Simulation summary

AlN:Ca,Hf (16.7 and 16.7 cat%, respectively), layered hexagonal structure with the layers fixed flat, epitaxially strained to the (0001) plane of the wurtzite phase at +1% biaxial strain, single Al₃₂Ca₈Hf₈N₄₈ SQS
functional: r2SCAN+rVV10
remark: not checked against measurements
a-axis length: 3.331 Å
unit-cell edge c: 4.589 Å

rutile TiO₂ supercell (16 formula units) with 2 Y and 1 Mo substituting for Ti atoms, lowest-energy configuration found, relaxed to zero stress, space group P1, parent rutile axes with a ≤ b
functional: r2SCAN+rVV10
remark: not checked against measurements; the rutile cell is partly reconstructed; the rutile cell can't hold a distortion that may lower it
unit-cell dimension a: 4.630 Å
unit-cell dimension b: 4.658 Å
cell parameter along the c axis: 3.037 Å
Vf.u.: 32.75 Å3
largest departure of a unit-cell angle from 90°: 1.0 deg